First-principles data

Within GFN1-xTB (tight binding), Pb₄Te₃Se (space group No. 221) (remark: doubtful: the cell and its end members may not have kept one structure) is found to have a mixing energy relative to PbSe and PbTe in the Fm3̄m structure of 26.64 meV per atom.
Pb₂TeSe (space group No. 123) was studied in DFT-LDA (remark: doubtful: the cell and its end members may not have kept one structure), where its mixing energy relative to PbSe and PbTe in the Fm3̄m structure equals 32.91 meV per atom.